Bi3ScSb2Se9 (space group No. 156)
functional: HSE06+D3
calculated smallest direct gap: 0.676 eV